DFT results

Bi<sub>12</sub>Rh<sub>3</sub>Fe [R-3] was studied in r²SCAN+rVV10, where its shear modulus equals 38 GPa and its Young's modulus equals 96 GPa.